Simulation summary

1. MgLiCl<sub>2</sub>Br (100) surface [#11], slab thickness = 12.5 Å: HSE06 specific surface energy 0.19 J/m2
2. Pb<sub>2</sub>MgS<sub>2</sub>Se [#164], neutral lead antisite on the sulfur site (Pb<sub>S</sub>), 24 atoms per supercell: LDA (remark: doubtful: the moment doesn't fit the electron count, so bands are partly filled on this k-mesh) theoretical HOMO-LUMO energy gap ΔE<sub>HL</sub> 0.000 eV
3. BeCu2GeSe4 [I-42m], P substituting for Se, 1 in 16: HSE12 average DOS within approximately ±0.4 eV of the Fermi level 0.147 states/eV per atom
4. Ta8Nb [I4/mmm], neutral O interstitial, 27-atom cell: r2SCAN average DOS within approximately ±0.4 eV of the Fermi level 1.080 states/eV per atom
5. LaBa<sub>3</sub>Te<sub>4</sub> [#65], substitutional potassium on the barium site (K<sub>Ba</sub>) (site 1 of 2), substituted fraction x = 1/12: HSE06 energy of substitution 0.67 eV
6. AlHf<sub>2</sub>B<sub>6</sub> [#191]: mBEEF (remark: doubtful: it includes the strain energy of another functional's geometry) formation energy from the elements -0.63 eV/atom
7. Cu<sub>3</sub>Pt [#221], substitutional hafnium on the copper site (Hf<sub>Cu</sub>), substituted fraction x = 1/24: BEEF-vdW (remark: doubtful: it includes the strain energy of another functional's geometry) energy of substitution -1.88 eV
8. Sc8Si4CN [Cmmm]: MS-PBEl average DOS within approximately ±0.4 eV of the Fermi level 0.524 states/eV per atom
9. LuYLa<sub>2</sub>O<sub>6</sub> [#14], neutral lanthanum antisite on the yttrium site (La<sub>Y</sub>), 40 atoms per supercell: r2SCAN mean outward displacement of first-shell atoms from the defect site 0.101 angstrom, maximum host-atom displacement Δr<sub>max</sub> 0.134 angstrom
10. RhIrNb<sub>2</sub> [#123]: PBEsol average DOS within approximately ±0.4 eV of the Fermi level 0.816 states/eV per atom
11. CoZrSi<sub>2</sub> [#71]: HSE06 average DOS within approximately ±0.4 eV of the Fermi level 0.262 states/eV per atom
12. TiTa2NiSi4 [Pmm2]: PBEsol cell parameter a 3.393 angstrom, length of lattice vector b 7.412 angstrom, lattice constant c 4.536 angstrom
13. Fe2NiGa [I4/mmm], (100) surface, 6.9 Å film: HSE06 average DOS within approximately ±0.2 eV of the Fermi level 0.305 states/eV per atom, spin polarization near the Fermi level -19.51 %, maximum local spin moment 3.211 μB
14. In<sub>12</sub>MgCa<sub>3</sub> [#123], neutral indium vacancy (V<sub>In</sub>) (site 3 of 5), 32 atoms per supercell, pure elements as reference: HSE06 (remark: doubtful: it includes the strain energy of another functional's geometry) E<sub>f</sub> 0.56 eV
15. Mo<sub>3</sub>W<sub>2</sub>Ta [#123], substitutional tin on the tantalum site (Sn<sub>Ta</sub>), substituted fraction x = 1/4: LDA average DOS within approximately ±0.4 eV of the Fermi level 0.560 states/eV per atom
16. AgMgCl<sub>3</sub> (10-11) surface [#148], slab thickness = 10.7 Å: r2SCAN+D3(BJ) theoretical electronic band gap 3.68 eV
17. MgLi2SiSTe3 [Cm]: LDA (remark: doubtful) orientationally averaged effective hole mass (harmonic average) 0.696 m0
18. Sn<sub>3</sub>Ge<sub>8</sub>Si<sub>3</sub> [#1], substitutional lead on the silicon site (Pb<sub>Si</sub>) (next to 4 Ge), substituted fraction x = 1/6: PBEsol energy of substitution 0.58 eV
19. Ag<sub>3</sub>Au<sub>4</sub>Pd [#139]: HSE06 average DOS within approximately ±0.2 eV of the Fermi level 0.260 states/eV per atom
20. Ir<sub>2</sub>Fe [#164], substitutional cobalt on the iron site (Co<sub>Fe</sub>), substituted fraction x = 1/9: PBEsol average DOS within approximately ±0.4 eV of the Fermi level 1.078 states/eV per atom, spin polarization near the Fermi level -2.69 %, net spin magnetisation per cell 19.55 μB, maximum local spin moment 2.380 μB
21. tetragonal ordered ZnSe0.25S0.25Te0.5 [I-4, No. 82]: r2SCAN V/N 24.4 Å3/atom
22. Co<sub>5</sub>IrSc<sub>6</sub> [#65]: r2SCAN cell parameter a 4.464 angstrom, length of lattice vector b 13.39 angstrom, lattice constant c 6.306 angstrom, density 6.667 g/cm³, average distance from each atom to its closest neighbor 2.718 angstrom, minimum interatomic distance 2.714 angstrom
23. Cd<sub>4</sub>S<sub>3</sub>Se [#12], substitutional chlorine on the sulfur site (Cl<sub>S</sub>) (site 2 of 2), substituted fraction x = 1/12: r2SCAN cell parameter a 12.97 angstrom, length of lattice vector b 3.912 angstrom, lattice constant c 6.767 angstrom, average bond length at the dopant site (6 nearest neighbors) 2.894 angstrom, relative change in volume per atom 0.856 %
24. SnPbSe<sub>2</sub> (11-20) surface [#166], slab thickness = 8.5 Å: HISS theoretical electronic band gap 1.35 eV